First-principles data

scission of the Ge–O linkage in Ge(GeH₃)₂(OH)–OGeH₃ (cluster representing the native oxide on Ge) by the OH⁻ anion in water, 1 M etchant, 3 more waters treated explicitly, associative channel / LC-ωPBE-D3(BJ)/SMD//B3LYP-D4 (remark: this method missed its lab check) / effective activation Gibbs energy at 25 °C (maximum rise above the lowest preceding minimum, reactants included) 44.9 kJ/mol / log10 of the reaction rate per bond in 1/s from the Eyring equation at 25 °C with 1 M etchant 4.9
H₃PO₄-induced splitting of Si(OH)₂F-OSiH₃ (SiO₂ model cluster) at its Si–O bond under aqueous conditions, associative path, 1 extra explicit water, 1 M etchant / PBE0-D3(BJ)/SMD//B3LYP-D4 (remark: this method missed its lab check) / effective activation Gibbs energy at 25 °C (maximum rise above the lowest preceding minimum, reactants included) 55.4 kJ/mol / log10 of the reaction rate per bond in 1/s from the Eyring equation at 25 °C with 1 M etchant 3.1